Formula & Space group & Functional & Result \\
\hline
KLaS4 & P4/nbm & r2SCAN+rVV10 & volume per atom 25 Å³/atom \\
CuKS$_3$U & Cmcm, #63 & r²SCAN & mean Bader charge on potassium atoms 0.84 e; mean Bader charge on copper atoms 0.45 e; mean Bader charge on uranium atoms 2.08 e; mean Bader charge on sulfur atoms -1.12 e \\
AuSnY$_2$ & Amm2, #38 & r²SCAN & Y 4d partial density of states at the Fermi level per eV per Y atom 0.47; Au 5d partial density of states at the Fermi level per eV per Au atom 0.047; Sn 5s partial density of states at the Fermi level per eV per Sn atom 0.006; Sn 5p partial density of states at the Fermi level per eV per Sn atom 0.12 \\
BeHN & P4/nmm, #129 & r2SCAN+rVV10 & hole eff. mass (ab plane) 0.98 m0; hole mass parallel to the c-axis 4.2 m0 \\
Ga$_3$Ge$_2$La$_3$Ni & P-62m, #189 & r²SCAN & number of electrons in occupied 4s states per Ga atom 1.2; centroid of the occupied Ga 4s PDOS (E$_F$ = 0) -6.27 eV; number of electrons in occupied 4p states per Ga atom 2.0; centroid of the occupied Ga 4p PDOS (E$_F$ = 0) -2.92 eV; number of electrons in occupied 4s states per Ge atom 1.3; centroid of the occupied Ge 4s PDOS (E$_F$ = 0) -8.23 eV \\
CuSeTe$_2$Y$_4$ & P2/m, #10 & r2SCAN+rVV10 & B$_0$ 67 GPa \\
Rb2Pu2ZrSe6 & C2/m & r2SCAN+rVV10 & nearest-neighbour Zr–Se distance 2.72 Å; nearest-neighbour Pu–Se distance 2.91 Å; nearest-neighbour Rb–Se distance 3.40 Å \\
KCeVWO6 & Cm & r2SCAN+U & magnitude of the spin contribution to the cerium magnetic moment in the presence of SOC 0.96 μ_B; magnitude of the spin contribution to the vanadium magnetic moment in the presence of SOC 1.91 μ_B \\
HgZnSe2 & P-4m2 & r2SCAN+rVV10 & elastic constant C$_{11}$ 90.8 GPa; elastic constant C$_{12}$ 34.6 GPa; elastic constant C$_{13}$ 52.9 GPa; elastic constant C$_{33}$ 77.7 GPa; elastic constant C$_{44}$ 25.2 GPa; elastic constant C$_{66}$ 11.2 GPa \\
Cu$_6$MnSe$_8$W & P-4m2, #115 & r²SCAN & calculated band gap in the semiconducting spin channel 1.02 eV \\
BMg$_2$O$_5$Sc & Pbam, #55 & r²SCAN & nearest-neighbour B–O distance 1.38 Å; nearest-neighbour Mg–O distance 1.96 Å; nearest-neighbour Sc–O distance 2.02 Å \\
BaPd$_2$Si & Pmmn, #59 & r²SCAN & volume per atom 23 Å³/atom \\